| Crystal | Symmetry | Case | Theory | Remark | Result |
|---|---|---|---|---|---|
| Nb$_{5}$W$_{3}$ | P4/mmm | - | DFT-r2SCAN | - | cell parameter a 3.239 Å; c-axis length 13.04 Å |
| Nb6CP2 | C2/m | neutral Nb vacancy (14-fold site), 27-atom cell, from the pure elements | PET-OMAD-S (machine-learned potential) | - | ΔE$_{f}$ 3.37 eV |
| CoSiZr | Pnma | (001) face, 10.6 Å thick | r²SCAN+SOC | - | work function 3.36 eV |
| Cu$_{5}$In$_{4}$Ni$_{3}$ | P$\bar{3}$m1 | (10$\bar{1}$0) face, 3.7 Å thick | DFT-r2SCAN | - | nearest-neighbor distance averaged over all atoms 2.518 Å; separation of the film's two opposite outermost atomic planes 4.368 Å; shortest interatomic distance 2.496 Å |
| Au$_{3}$Ga$_{4}$PdY$_{2}$ | P$\bar{4}$m2 | neutral gold on the yttrium site, 30 atoms per supercell | DFT-PBEsol | - | electronic DOS in a window of about ±0.4 eV centered on the Fermi energy 0.435 states/eV per atom |
| PtS$_{6}$SnTi | R3 | two-dimensional crystal, 3-layer stack | HSE06+D3 | doubtful: the cells may differ in a second way, such as a distortion that only some of them made, so their differences needn't come from the stated change | calculated minimum direct energy gap 1.902 eV |
| Co$_{4}$Ga$_{5}$Rh | P4/mmm | (110) face, 4.1 Å thick | PBEsol+SOC | - | work function 4.81 eV |
| Ag2CdSiSe2Te2 | Fmm2 | (110) surface, 15.1 Å film | DFT-PBEsol | - | electron affinity 4.39 eV |
| ordered PbS$_{0.75}$Te$_{0.25}$ | Pm | neutral tellurium self-interstitial, 32 atoms per supercell | DFT-HSE06 | - | calculated largest energy gap near the Fermi level 0.844 eV; calculated energy gap between occupied and unoccupied states 0.844 eV |
| MgPdF4 | Cmmm | (010) surface, 6.7 Å film | DFT-PBEsol | - | calculated energy gap 0.00 eV |
| Al$_{5}$Ni$_{2}$RuTi$_{2}$ | P4/mmm | (101) face, 5.7 Å thick | HISS | doubtful: it includes the strain energy of another functional's geometry | surface formation energy 2.50 J/m2 |
| AuInLaPd | R3m | - | DFT-HSE06 | - | electronic DOS in a window of about ±0.4 eV centered on the Fermi energy 0.481 states/eV per atom |
| ClCsF$_{6}$ | R$\bar{3}$ | (11$\bar{2}$0) face, 11.8 Å thick | HSEsol | - | calculated energy gap 4.39 eV |
| Sr2OsH6 | Fm-3m | (110) surface, 5.3 Å film | DFT-r2SCAN | - | surface formation energy 0.75 J/m2 |
| BiLu$_{2}$O$_{2}$ | - | (101) slab, ~7 Å thick, indexed on the ordered crystal's axes | DFT-PBEsol | - | electronic DOS in a window of about ±0.2 eV centered on the Fermi energy 0.205 states/eV per atom |
| Al$_{8}$Ga$_{4}$La$_{2}$PdPt | I4/mmm | - | DFT-HSE06 | - | calculated energy gap 0.00 eV |
| AsAuBi | P2$_{1}$3 | - | r²SCAN+rVV10 | - | calculated energy gap 0.00 eV |
| Na2NiCrF7 | Imma | - | PBEsol+DMFT | not the ground state | largest screened d-shell local moment in the paramagnetic phase 2.937 μ_B; instantaneous d-shell moment (maximum over sites) 3.019 μ_B |
| CdSnS2 | P4/mmm | In substituting for Sn, 1 in 8 | rVV10 | - | electronic DOS in a window of about ±0.4 eV centered on the Fermi energy 0.176 states/eV per atom |
| Nb | P6$_{3}$/mmc | substitutional tantalum (16-fold site), 1 of 36 replaced | DFT-HSE06 | - | substitutional energy -0.08 eV |
| Ga3P2As | C2/m | (100) surface, 11.8 Å film | r²SCAN+rVV10 | - | calculated energy gap 0.87 eV |
| Ag$_{5}$SbZn | P4/mmm | lithium substitutional on zinc, 1 of 4 replaced | DFT-r2SCAN | - | electronic DOS in a window of about ±0.4 eV centered on the Fermi energy 0.346 states/eV per atom |
| Ag$_{2}$Br$_{6}$Tc | R$\bar{3}$ | two-dimensional crystal, 2-layer stack | rVV10 | - | work function 5.99 eV |
| Al$_{3}$NbPd$_{2}$ | P4/mmm | (101) face, 8.5 Å thick | DFT-PBEsol | - | electronic DOS in a window of about ±0.2 eV centered on the Fermi energy 0.515 states/eV per atom |
| RbSSe$_{2}$Sn | P$\bar{1}$ | chlorine substitutional on selenium (5-fold site), 1 of 12 replaced | DFT-r2SCAN | - | calculated largest energy gap near the Fermi level 1.415 eV; calculated energy gap between occupied and unoccupied states 0.000 eV |
| SrScPO | Pmc21 | S substituting for O, 1 in 8 | optB88-vdW | doubtful: it includes the strain energy of another functional's geometry | substitutional energy 3.07 eV |
| AlCoCu$_{2}$ | C2/m | (010) face, 4.0 Å thick | DFT-r2SCAN | - | spin polarization near E$_{F}$ -2.14 %; highest spin moment of any atom 1.765 μ_B |
| Cl$_{2}$INa | P6$_{3}$/mmc | selenium substitutional on iodine, 1 of 8 replaced | DFT-r2SCAN | - | substitutional energy 1.37 eV |
| Cd$_{6}$MgSe$_{6}$Te | R3m | neutral tellurium self-interstitial, 42-atom cell, chemical potentials of the pure elements | PET-MAD-S 1.6+D3(BJ) (machine-learned potential) | - | ΔE$_{f}$ 1.87 eV |
| Ru2HoSi2(100) slab | No. 139 | 4.1 Å film | DFT-r2SCAN | - | electronic DOS in a window of about ±0.2 eV centered on the Fermi energy 1.155 states/eV per atom; spin polarization near E$_{F}$ -27.39 %; highest spin moment of any atom 3.756 μ_B |
| AuGaZr$_{6}$ | Pm$\bar{3}$ | zinc substitutional on gallium, 1 of 4 replaced | DFT-r2SCAN | - | substitutional energy 0.93 eV |
| delafossite AgO$_{2}$Yb | - | neutral hydrogen interstitial defect, 28 atoms per supercell | DFT-r2SCAN | - | largest host-atom relaxation distance 0.777 Å |